Computed values

Within r2SCAN meta-GGA, the Be2 Ge1 O7 Pr2(101) surface in P-421m (terminated by Pr over 2 O) is found to have a surface energy of 1.60 J m⁻².

The (110) surface of La2Ti2O7 in Cmc21 (ending in O over Ti and O, from the bulk band edges) was studied in HSE06 hybrid DFT, where its E_vac − E_VBM equals 6.84 eV.